First-principles data

formula  symmetry  case  functional  remark  computed energy gap [eV]  lab value
bct Sn  I4/mmm  (001) surface, 11.8 Å film  MGGAC  -  0.00  bulk Sn (α): band gap = 0.0 eV (0 K, direct)
Pb2CdTe3  P-3m1  (10-10) surface, 11.6 Å film  HSE06  -  1.04  -
NbMoSe₃Te  Imm2  -  HSE06+D3(BJ)  -  0.00  -
Zr₄CoGa(101) surface  P4/mcc  slab thickness = 8.3 Å  HSE06  -  0.00  -
BiSbSe₃  Pmn2₁  2D sheet, thickness of 3 layers  SG4  -  0.75  -
Th₂NSbO(100) surface  I4̄m2  slab thickness = 10.0 Å  PBEsol  -  0.00  -
AgSnCl3  R-3  (10-10) surface, 4.1 Å film  HSE06  -  4.21  -
barium zincate (BaZnO₂)  Pna2₁  -  HISS  -  4.56  -
LaPt₂ZnSi(100) surface  P4/nmm  slab thickness = 8.4 Å  PBEsol  -  0.00  -
Pt₈In(001) surface  I4/mmm  slab thickness = 7.9 Å  HSE06  -  0.00  -
MgScZr2  -  (110) film, about 9 Å thick, with Cd for the outermost Mg  HISS+SOC  -  0.00  -
BeGeAs2  I-42d  -  MS2  -  0.99  -
Al₂BAs₃(010) surface  Imm2  slab thickness = 5.7 Å  HSE12  -  0.91  -
Sc₆SiSe₅  C2/m  -  TM  -  0.00  -
Cd₄HgS₄Se(010) surface  Imm2  slab thickness = 6.3 Å  r2SCAN  -  1.62  -
MnFeAl2  Fm-3m  (110) surface, 8.2 Å film  HSE06  -  0.00  -
InSnCrF₆  P3  2D sheet, thickness of 2 layers  r²SCAN+rVV10  doubtful  1.02  -
GaAl₂P₂Sb(010) surface  Cm  slab thickness = 6.0 Å  HSE06  -  0.95  -
GaAl₃BAs₅(112̄0) surface  R3m  slab thickness = 7.8 Å  HSE06  -  1.56  -
K₂MgCoH₆(112̄0) surface  P3̄m1  slab thickness = 8.6 Å  r2SCAN  -  0.00  -
Sc3Ga2N5  Immm  (001) surface, 7.7 Å film  HISS  -  1.38  -
Nb₂Mo(001) surface  I4/mmm  slab thickness = 19.4 Å  HSE06  -  0.00  -
La4SSe5  Immm  -  PBEsol  -  0.50  -
Mn₂Sn₃O₈  C2/m  -  HSE06  -  2.04  -